First-principles data

interstitial Cu at the Σ5 (310)[001] symmetric tilt grain boundary in diamond-cubic Si, most stable interstitial site, charge 0, one solute atom per 0.94 nm² / DFT-r2SCAN (remark: not checked against measurements) / segregation energy relative to an interstitial site in bulk Si (negative = favorable segregation) -0.37 eV